First-principles data

Task: estimate the r2SCAN result for type-II clathrate NaSi17.
Answer: unscreened plasma energy of the conduction electrons 1.41 eV, lowest-energy plasmon 16.04 eV, solar energy absorption of an opaque layer 69 %, luminous transmittance of a 10 nm thick film 58 % and average imaginary part of the interband relative permittivity (800–2500 nm) 6.8

Q: What does r2SCAN give for Ti2CoGa3 (P63/mmc, No. 194)?
A: The unscreened plasma energy of the conduction electrons is 2.51 eV, the unscreened plasma energy (minimum over polarisation directions) is 2.46 eV, the lowest-energy plasmon is 16.98 eV, the solar energy absorption of an opaque layer is 46 %, the luminous transmittance of a 10 nm thick film is 20 % and the spectral extent of optical hyperbolicity is 0.00 eV.

Task: estimate the r2SCAN result for Pd3BiSb2 (Cmcm, No. 63).
Answer: unscreened plasma energy of the conduction electrons 5.80 eV, unscreened plasma energy (minimum over polarisation directions) 5.62 eV, lowest-energy plasmon 14.51 eV, plasmonic figure of merit −ε′/ε″ at 633 nm 1.2, solar energy absorption of an opaque layer 26 % and luminous transmittance of a 10 nm thick film 30 %

Task: estimate the r²SCAN+rVV10 result for BaCaLa2Te4 (P2/m, No. 10).
Answer: unscreened plasma energy of the conduction electrons 3.45 eV, unscreened plasma energy (minimum over polarisation directions) 3.12 eV, lowest-energy plasmon 12.45 eV, solar energy absorption of an opaque layer 68 %, luminous transmittance of a 10 nm thick film 84 % and spectral extent of optical hyperbolicity 0.00 eV

Q: What does r2SCAN give for CeRhAsN (P4/nmm)?
A: The unscreened plasma energy of the conduction electrons is 2.49 eV, the unscreened plasma energy (minimum over polarisation directions) is 0.75 eV, the lowest-energy plasmon is 15.11 eV, the solar energy absorption of an opaque layer is 54 %, the luminous transmittance of a 10 nm thick film is 28 % and the spectral extent of optical hyperbolicity is 0.02 eV.

Q: What does r2SCAN give for Ca2Ni3AlP4 (P-4m2, No. 115)?
A: The unscreened plasma energy of the conduction electrons is 3.14 eV, the unscreened plasma energy (minimum over polarisation directions) is 1.98 eV, the lowest-energy plasmon is 17.82 eV, the solar energy absorption of an opaque layer is 53 %, the luminous transmittance of a 10 nm thick film is 39 % and the spectral extent of optical hyperbolicity is 0.00 eV.

Task: estimate the r2SCAN result for Y2Au2Sn3 (Cmcm, No. 63).
Answer: unscreened plasma energy of the conduction electrons 2.96 eV, unscreened plasma energy (minimum over polarisation directions) 2.38 eV, lowest-energy plasmon 13.05 eV, plasmonic figure of merit −ε′/ε″ at 633 nm 0.33, solar energy absorption of an opaque layer 38 % and luminous transmittance of a 10 nm thick film 20 %

Task: estimate the r2SCAN result for Mg5TiRh6 (Cmmm, No. 65).
Answer: unscreened plasma energy of the conduction electrons 5.56 eV, unscreened plasma energy (minimum over polarisation directions) 5.36 eV, lowest-energy plasmon 7.82 eV, plasmonic figure of merit −ε′/ε″ at 633 nm 0.05, solar energy absorption of an opaque layer 38 % and luminous transmittance of a 10 nm thick film 25 %